1. fluorinated m-ZrO2(-111) with 18.0 F/nm², ligand transfer F* + BCl3 → Cl* + BFCl2, which hands Cl to a top Zr atom (originally bonded to 5 F and 3 O; already with 2 Cl in place of as many F), 1.33 nm² surface cell: r2SCAN+rVV10 (remark: a surface atom is also pulled from its site; the starting surface has a lower form; the surface is metastable, as it has a lower form) d_Cl-Zr (new bond, product) 2.31 Å